DFT results

an extra C atom in amorphous Ru70Ta30, mean over cells, at the most stable site by r2SCAN meta-GGA (remark: a learned potential made the glass) → distance from C to the nearest host atom 2.03 angstrom, coordination of C 6.7